compound; symmetry; case; theory; result
CsPbCO3H; P-6m2, No. 187; external pressure of 4.5 GPa; r²SCAN; V/N 16 A^3/atom
Hf2ZrN2; R3m, No. 160; external pressure of 10 GPa; LDA; computed VBM–CBM gap 0.0 eV
Ba2Ca2Au4BiSb3; Cm, No. 8; -; r²SCAN; computed VBM–CBM gap 0.0 eV
ordered In0.625Al0.375As0.625Sb0.375; R3m, No. 160; -; PET-OMAD-S (machine-learned potential); enthalpy of formation -0.2 eV per atom
Sc3S4; Cmmm; -; LDA; lowest optical phonon frequency at Γ (imaginary shown as negative) 141.8 cm⁻¹
MnFe3Pd3Ni; Pmm2, No. 25; +0.8% (001) biaxial strain; r²SCAN; "unit-cell parameter a 2.745 Å; length of lattice vector b 3.668 Å; lattice parameter c 10.77 Å; theoretical density 9.195 g/cc; average distance from each atom to its closest neighbor 2.617 Å; min. Ni–1NN distance 2.579 Å"
BClBrI; P21/m, No. 11; -1% (010) biaxial strain; HSE06+D3; computed VBM–CBM gap 4.5 eV
In4NAsP2; P3m1, No. 156; -; PET-OMat-S (machine-learned potential); enthalpy of formation 0.0 eV per atom